Task: estimate the DFT-PBE result for a neutral Zn monovacancy (site 3 of 3) in MgHgZn3S5 (Cm, No. 8) (periodic cell with 30 atoms) (remark: doubtful: the moment doesn't fit the electron count, so bands are partly filled on this k-mesh).
Answer: total spin moment per cell 0.989 μ_B and largest single-site spin moment (m_max) 0.175 μ_B

Task: estimate the HSE06@PBE result for GaBP2 (R3m, No. 160).
Answer: computed band gap 1.18 eV

Task: estimate the DFT-PBEsol result for a neutral Sb vacancy in VCoSb (F-43m) (24-atom cell).
Answer: mean outward relaxation of the nearest neighbours around the defect -0.110 Å and maximum host-atom displacement 0.167 Å

Q: What does DFT-PBEsol give for SrGaAl (P-6m2, No. 187)?
A: The electronic density of states near the Fermi level (within about 0.4 eV) is 0.520 states/eV per atom.